First-principles data

Compound & Symmetry & Case & Method & Remark & Result & expt. \\
\hline
AuGeAs & R3m & - & DFT (LDA) & doubtful: it includes the strain energy of another functional's geometry & ΔE$_f$ 0.1 eV atom⁻¹ & - \\
tetragonal BeOsGe & I4mm, no. 107 & - & N12 & - & c$_{13}$ 128.5 GPa; c$_{33}$ 451.8 GPa; c$_{44}$ 198.5 GPa; ν$_{VRH}$ 0.202; polycrystalline longitudinal sound velocity 6.070 km/s; v$_t$ (polycrystal) 3.709 km/s & - \\
Mn3HgTe4 & Pm & - & rev-vdW-DF2+SOC & not the ground state & calculated electronic band gap 0.0 eV & - \\
trigonal Sn$_6$STe$_5$ & P$\bar{3}$m1, no. 164 & -4.5% biaxial strain in the (10-10) plane & DFT (PBEsol) & doubtful & strain energy per atom 27.39 meV atom⁻¹ & - \\
orthorhombic ScBa$_2$TaO$_6$ & Amm2, no. 38 & - & DFT (r2SCAN) & - & ΔE$_f$ -3.5 eV atom⁻¹ & - \\
monoclinic ordered CuGaSe₀.₅S₀.₅Te & C2 & - & SCAN & doubtful: it includes the strain energy of another functional's geometry & energy relative to the composition-weighted average of CuGaSTe and CuGaSeTe in their I212121 forms -1.687 meV atom⁻¹ & - \\
MgPt2In & P4/mmm & - & LDA+SOC & - & calculated electronic band gap 0.0 eV & - \\
Au3NbSe3Te & R3m & - & DFT (r2SCAN) & - & direction-averaged hole mass m$_h$ (harmonic mean) 0.396 mₑ & - \\
monoclinic Cs$_2$HgGeS$_4$ & C2, no. 5 & - & DFT (PBEsol) & - & ε(0) 12 & - \\
cubic YPdCu$_2$ & Fm$\bar{3}$m, no. 225 & - & SCAN+rVV10 & - & electronic DOS in a window of about ±0.4 eV centered on the Fermi energy 0.503 states/eV per atom & - \\
tetragonal ScMn$_2$Si$_2$ & I4/mmm, no. 139 & - & hybrid DFT (HSE06) & - & calculated electronic band gap 0.0 eV & - \\
orthorhombic Mo₂MnVPt₄ & Cmmm, no. 65 & - & BLYP+SOC & - & magnetic moment 0.3 μ_B/atom & - \\
tetragonal LaYInGa & P4mm, no. 99 & - & DFT (r2SCAN) & - & ab-plane ρ × λ 18.49 10⁻¹⁶ Ω m²; out-of-plane (c-axis) ρλ product 24.82 10⁻¹⁶ Ω m² & - \\
hexagonal TaIrGe & P$\bar{6}$m2, no. 187 & - & DFT (r2SCAN) & - & ΔE$_f$ -0.5 eV atom⁻¹ & - \\
monoclinic Mg$_2$Cd$_2$HgSeTe$_4$ & Cm, no. 8 & - & DFT (r2SCAN) & - & direction-averaged hole mass m$_h$ (harmonic mean) 0.285 mₑ; maximum zone-centre vibrational frequency of the computational cell 279.4 cm⁻¹; energy relative to the composition-weighted average of Cd$_4$HgSeTe$_4$ and Mg$_4$HgSeTe$_4$ in their Imm2 forms 1.652 meV atom⁻¹ & - \\
rhombohedral LaYO$_2$ & R$\bar{3}$m, no. 166 & - & GAM & - & min. optical phonon freq. at Γ (imag. as negative) 91.06 cm⁻¹ & - \\
cubic CsRbTe & F$\bar{4}$3m, no. 216 & - & DFT (LDA) & - & atomic volume 50 Å³ per atom & - \\
LuRu2B2 & I4/mmm & - & SevenNet-l3i5 (machine-learned potential) & doubtful: this method may have relaxed the cell to another structure than the given one & bulk modulus K 194 GPa & - \\
cubic Mg$_4$CoPt$_3$Sb$_4$ & P$\bar{4}$3m, no. 215 & - & DFT (PBEsol) & - & ΔE$_f$ -0.6 eV atom⁻¹ & - \\
trigonal MgScZr & P3m1, no. 156 & - & PET-MAD-S 1.6 (machine-learned potential) & - & ΔE$_f$ 0.0 eV atom⁻¹ & - \\
YAgS2 & P3m1 & - & PBEsol on HSE06 bands + SOC & - & isotropically averaged electron mobility μ$_e$ at 300 K 16.80 cm²/Vs; 300 K electron mobility parallel to the basal plane 19.44 cm²/Vs; electron mobility parallel to c at 300 K 11.52 cm²/Vs; hole mobility at 300 K averaged over x, y and z 14.15 cm²/Vs; hole drift mobility μ$_p$ (⊥ c, T = 300 K) 8.946 cm²/Vs; out-of-plane (c-axis) hole mobility at 300 K 24.56 cm²/Vs & - \\
CsLiZn2P2 & P-3m1 & - & DFT (r2SCAN) & - & ΔE$_f$ -0.6 eV atom⁻¹ & - \\
rhombohedral tungsten(IV) sulfide & - & +3% shear strain between [1-100] and [11-20] & r2SCAN+D3(BJ) & - & calculated electronic band gap 1.1 eV & unstrained WS2 (3R, R3m): optical gap = 2.07 eV \\
rhombohedral ordered Ge$_{0.5}$Si$_{0.5}$C & R3m, no. 160 & at 15 GPa & DFT (r2SCAN) & - & lattice parameter a 3.080 Å; c-axis length 15.80 Å; density ρ 4.785 g/cm3; mean distance to the closest neighbouring atom 1.738 Å; shortest bond length from Si to its first coordination sphere 1.883 Å; longest center-to-vertex distance in the Si coordination polyhedron 1.883 Å & - \\